Formula, System, Method, Remark, ZPE-uncorrected reaction energy (electronic energies only) [eV], "Free energy change of the reaction at 200 °C, 1 bar of each gas [eV]", "Free energy change of the reaction at 300 °C, 1 bar of each gas [eV]", "Free energy change of the reaction at 400 °C, 1 bar of each gas [eV]"
reaction Co(acac)3(g) + 2 SiH4(g) → CoSi2(s) + 2 CH3CCH(g) + 3 CH2CO(g) + 3 CO(g) + 15/2 H2(g), acac: acetylacetonate, r²SCAN+rVV10//rev-vdW-DF2, "this method missed its lab check, putting depositions too far uphill", 13.39, 2.96, 1.12, -0.73
reaction Rh(cod)Cp(g) + 26 HCOOH(g) → Rh(s) + 39 CO(g) + 43/2 H2(g) + 13 H2O(g), "cod: 1,5-cyclooctadiene", rev-vdW-DF2, "this method missed its lab check, putting depositions too far uphill", 42.23, 3.93, -2.68, -9.31
the reaction Mo(PF3)6(g) + 2 O3(g) → Mo(s) + 6 POF3(g), -, rev-vdW-DF2, "this method missed its lab check, putting depositions too far uphill", -16.19, -18.20, -18.61, -19.00
the reaction 9 AlH3(N(CH3)3)(g) + Co2(CO)8(g) → Co2Al9(s) + 9 N(CH3)3(g) + 8 CO(g) + 27/2 H2(g), -, r²SCAN+rVV10//rev-vdW-DF2, "this method missed its lab check, putting depositions too far uphill", 3.56, -9.74, -12.29, -14.85
reaction Cu(hfac)(vtms)(g) + 3 Al(CH3)3(g) → CuAl2(s) + Al(hfac)(CH3)2(g) + vtms(g) + 7/8 CH3CCH(g) + 35/8 CH4(g), "hfac: hexafluoroacetylacetonate, vtms: vinyltrimethylsilane, SiC5H12", rev-vdW-DF2, "this method missed its lab check, putting depositions too far uphill", -2.91, -4.29, -4.58, -4.86
reaction 3/4 Mo3Si(s) + MoI4(g) → 1/4 Mo5Si3(s) + 2 MoI2(s), -, optB88-vdW//rev-vdW-DF2, "this method missed its lab check, putting depositions too far uphill", -2.72, -1.53, -1.30, -1.07
reaction Nb(CH3)3Cl2(g) + 37/4 SiH2Cl2(g) → NbSi2(s) + 17/4 SiCl4(g) + 3 SiH3CH3(g) + 3 H2(g) + 7/2 HCl(g), -, r²SCAN+rVV10//rev-vdW-DF2, "this method missed its lab check, putting depositions too far uphill", -1.14, -2.35, -2.58, -2.80
reaction Ir(CH2CHCHCH2)Cp(g) + 7/2 H2(g) → Ir(s) + 9/2 C2H4(g), -, r²SCAN+rVV10//rev-vdW-DF2, "this method missed its lab check, putting depositions too far uphill", -0.88, -1.12, -1.26, -1.39
reaction Ru(CH2CHCHCH2)(PhEt)(g) + 12 HCOOH(g) → Ru(s) + 24 CO(g) + 20 H2(g), PhEt: ethylbenzene, rev-vdW-DF2, "this method missed its lab check, putting depositions too far uphill", 29.35, 3.63, -0.65, -4.96
reaction Ru(tmm)(CO)3(g) + 1/2 Si2H6(g) → RuSi(s) + 2 C2H4(g) + 3 CO(g) + 1/2 H2(g), tmm: trimethylenemethane, RPBE//rev-vdW-DF2, "this method missed its lab check, putting depositions too far uphill", 0.93, -1.95, -2.52, -3.08
reaction 19/3 AlI3(g) + 5 NiCl2(g) → Ni5Al3(s) + 10/3 AlCl3(g) + 19/2 I2(g), -, RPBE//rev-vdW-DF2, "this method missed its lab check, putting depositions too far uphill", -1.14, -0.69, -0.59, -0.49
reaction 3 Ir(EtCp)(cod)(g) + 10 SiH3Cl(g) → Ir3Si5(s) + 3 cyclo[C(CHCH3)CHCHCHCH](g) + 3 CHCCCH(g) + 5 SiCl2(g) + 6 C2H2(g) + 51/2 H2(g), "cod: 1,5-cyclooctadiene", RPBE//rev-vdW-DF2, "this method missed its lab check, putting depositions too far uphill", 29.89, 5.61, 1.37, -2.92
reaction Pt(MeCp)(CH3)3(g) + 1/2 Si2H6(g) → PtSi(s) + cyclo[C(CH2)CHCHCHCH](g) + 3/2 C2H4(g) + 7/2 H2(g), -, optB88-vdW//rev-vdW-DF2, "this method missed its lab check, putting depositions too far uphill", 0.08, -3.06, -3.60, -4.14
reaction 1/2 [Al(CH3)2Cl]2(g) + 1/3 [CuCl]3(g) → Cu(s) + Al(CH3)Cl2(g) + CH3(g), -, RPBE//rev-vdW-DF2, "this method missed its lab check, putting depositions too far uphill", 1.16, 0.21, 0.04, -0.13
WBr₅(g) + 13/4 SiH₂Cl₂(g) → WSi₂(s) + 5/4 SiBr₄(g) + 13/2 HCl(g), -, r²SCAN+rVV10//rev-vdW-DF2, "this method missed its lab check, putting depositions too far uphill", 1.13, -0.78, -1.16, -1.53
the reaction Co(Me-amd)2(g) + SiHCl3(g) → CoSi(s) + 2 CH3NCNCH3(g) + C2H4(g) + 3 HCl(g), "Me-amd: N,N'-dimethylacetamidinate", rev-vdW-DF2, "this method missed its lab check, putting depositions too far uphill", 3.38, 0.29, -0.28, -0.85